BaNCSCl (P2_1/m), uniaxially strained by +3% along [010], zero transverse strain; PBE; mean nearest-neighbour (NN) spacing 2.028 Å; shortest Ba–neighbor distance in the first coordination shell 2.914 Å; distance from Ba to its farthest first-shell neighbor 3.698 Å
Mn3Pt3SbP2 (P-6), on the lattice of Mn3Ni3SbP2; PBE; mean nearest-neighbour (NN) spacing 2.321 Å; ⟨d_NN⟩ (Pt site, 12-fold coordination) 2.621 Å
MnBiO3 (R3c), keeping the BiNiO3 lattice; PBEsol; mean nearest-neighbour (NN) spacing 2.018 Å; ⟨d_NN⟩ (Mn site, 6-fold coordination) 1.946 Å
SnGe2Si3N8 (Pm), +2.4% biaxial strain in the (010) plane, other dimensions held; PBE; mean nearest-neighbour (NN) spacing 1.815 Å; shortest Sn–neighbor distance in the first coordination shell 1.992 Å; distance from Sn to its farthest first-shell neighbor 2.056 Å
Ca3In3CdPb (R-3m), on the lattice of Ca3La3CdPb; PBEsol; mean nearest-neighbour (NN) spacing 3.476 Å; ⟨d_NN⟩ (In site, 12-fold coordination) 3.538 Å
AlBiScLaO6 (R3), applied [11-20]–[1-100] shear of +3.6%; PBE; mean nearest-neighbour (NN) spacing 2.043 Å; shortest La–neighbor distance in the first coordination shell 2.312 Å; distance from La to its farthest first-shell neighbor 2.349 Å
GaBNAs (P-6m2), +2% uniaxial strain along [11-20], other dimensions held; PBE+D3(BJ); mean nearest-neighbour (NN) spacing 1.914 Å; shortest B–neighbor distance in the first coordination shell 1.913 Å; distance from B to its farthest first-shell neighbor 1.925 Å
RhO2, 2D form, under an in-plane biaxial strain of -2%; PBEsol; mean nearest-neighbour (NN) spacing 1.969 Å; out-of-plane distance between the outermost atoms 1.908 Å; shortest O–neighbor distance in the first coordination shell 1.969 Å; distance from O to its farthest first-shell neighbor 1.969 Å
K4NaAgCl6 (Cmmm), +2.25% shear strain between [010] and [001]; PBE; mean nearest-neighbour (NN) spacing 2.901 Å; shortest Ag–neighbor distance in the first coordination shell 2.724 Å; distance from Ag to its farthest first-shell neighbor 2.724 Å
HfVCN (P4/mmm), +2% equibiaxial strain in (001), other strain components zero; PBE; mean nearest-neighbour (NN) spacing 2.159 Å; shortest C–neighbor distance in the first coordination shell 2.159 Å; distance from C to its farthest first-shell neighbor 2.277 Å
PdTaNbTe6, sheet; LDA; mean nearest-neighbour (NN) spacing 2.677 Å; out-of-plane distance between the outermost atoms 4.264 Å; lattice parameter along the a axis 3.481 Å; length of lattice vector b 19.50 Å; ⟨d_NN⟩ (Te site, 3-fold coordination) 2.752 Å
ordered Mg0.4Cd0.2Zn0.4Te (Imm2), +1.5% equibiaxial strain in (010), other strain components zero; r2SCAN; mean nearest-neighbour (NN) spacing 2.756 Å; shortest Te–neighbor distance in the first coordination shell 2.695 Å; distance from Te to its farthest first-shell neighbor 2.852 Å